formula, symmetry, case, functional, remark, result, experiment
Na3BN2, P21/c, -, r²SCAN, -, density 2.19 g/cm³; energy above competing phases -150 meV/atom; cohesive energy 3.81 eV/atom, density = 2.1 g/cm³ (monoclinic)
K2 Pd1 S4 Sn1, "I4/mcm, No. 140", -, HSE06, -, computed least direct gap 2.60 eV; computed band gap with spin-orbit coupling 2.47 eV, -
Hf1 S3 Sn1, "R-3, No. 148", -, HSE06+D3, -, computed band gap 1.0 eV, -
Ac2 Se7 Si2, "P2₁/c, No. 14", -, r²SCAN, -, volume 30 Å³ per atom, -
Ga4 Ge2 Pd1 Rb1, "P4/mmm, No. 123", -, r²SCAN+rVV10, -, computed band gap 0.0 eV, -
Cu2 I3 Rb1, "Cmcm, No. 63", -, HSE06 with spin-orbit coupling, -, computed band gap 3.3 eV, -
(10-14)-oriented Hg1 O3 Sr2 surface, "R-3m, No. 166", -, r²SCAN+rVV10, -, ionization potential 4.5 eV, -
SnNb₂O₆ (tin niobate), "C2/c, No. 15", -, r²SCAN, -, net magnetic moment 0.0 μB per atom, -
Cd1 Cu1 Li1 Se4 Si1, "Pc, No. 7", -, r²SCAN+rVV10, -, shear modulus 19 GPa; Young's modulus 51 GPa, -
H4 In1 N1 S1 Se1, "I2₁2₁2₁, No. 24", -, G0W0 from r²SCAN (with r²SCAN's spin-orbit coupling added), -, computed least direct gap by G0W0 with spin-orbit coupling 3.18 eV; computed excess of the least direct gap over the band gap by G0W0 with spin-orbit coupling 0.00 eV, -
Ga8SbAs7, Pmm2, -, r²SCAN, -, net magnetic moment 0.0 μB per atom, -
F35 K16 Mg9 N1 Sr2, "Imm2, No. 44", -, r²SCAN+rVV10, -, density 3.08 g/cm³; energy above competing phases 41 meV/atom; cohesive energy 4.49 eV/atom, -
YCu3I6, P-31c, -, r²SCAN, -, computed band gap 2.4 eV, -
Al3 In1 Li12 Sb8, "P-4, No. 81", -, HSE06 with spin-orbit coupling, -, computed band gap 1.3 eV, -
Ge1 Li2 S2 Se2 Zn1, "Pc, No. 7", -, r²SCAN+rVV10, -, volume 21 Å³ per atom, -
Ba2GaTaO6, P-3m1, -, r²SCAN, -, formation energy -3.0 eV per atom, -
Li4 Mo7 O32 Os1 Pr4, "P1, No. 1", -, r²SCANh, 4f levels left out, computed band gap 1.7 eV, -
Ga4 O9 Sc2, "P-3c1, No. 165", -, HSE06 with spin-orbit coupling where it matters, -, mean electron effective mass 0.38 electron masses, -
(100)-oriented beta-vanadium(V) oxide surface, -, -, r²SCAN+rVV10, -, semilocal ionisation energy 9.05 eV; semilocal electron affinity 7.25 eV, V2O5 (Pmmn): electron affinity = 6.46 eV
CaSi2Se5, Cmce, -, HSEsol, -, computed least direct gap 2.72 eV; density 3.67 g/cm³; energy above competing phases 26 meV/atom, -
Ca2 Pt2 Y1, "R-3, No. 148", point defect Hᵢ, r²SCAN, -, binding energy of one added H atom 0.75 eV; volume that one added H atom takes up -5.1 Å³; change of the cell's net moment with one H atom added 0.00 μB, -
(10-12)-oriented Hf2 N4 Zr3 surface, "P-3m1, No. 164", -, r²SCAN, -, surface energy 1.9 J/m², -
O5 Sb1 V1, "Pnma, No. 62", -, r²SCAN+U, -, formation energy -1.9 eV per atom, -
Cu3Ga5Sb2S6, I-43m, -, HSE06, -, computed least direct gap 1.80 eV; computed band gap with spin-orbit coupling 1.71 eV, -
D022 niobium trialuminide, "I4/mmm, No. 139", -, r²SCAN+rVV10, -, computed band gap 0.0 eV, "NbAl3 (tI8 (Al3Ti type), I4/mmm): band gap = 0 eV (a metal, no gap)"
Ni2 Sc5 Sn1, "I4/mcm, No. 140", -, r²SCAN, -, shear modulus 12 GPa; Young's modulus 34 GPa, -
C7 F1 Si7, "P-3m1, No. 164", -, r²SCAN+rVV10, -, volume 11 Å³ per atom, -
V2P, Pnma, -, r²SCAN, -, density 5.86 g/cm³; energy above competing phases -9 meV/atom; cohesive energy 5.11 eV/atom; states at Fermi level 0.64 per eV per atom, -
Al2 Li2 O5 V1, "C2/m, No. 12", -, r²SCAN+U, -, shear modulus 118 GPa; Young's modulus 285 GPa, -
Cs1 Cu2 I4 O1 Y1, "P2/m, No. 10", -, r²SCAN, -, density 4.96 g/cm³; cohesive energy 3.76 eV/atom, -
CrO₂ (chromium dioxide), "Pbca, No. 61", -, r²SCAN, -, computed band gap 0.0 eV, -
PdF2-type nickel(II) fluoride, "Pa-3, No. 205", -, r²SCAN+U, -, computed least direct gap 4.68 eV, NiF2 (P42/mnm): band gap = 9.0 eV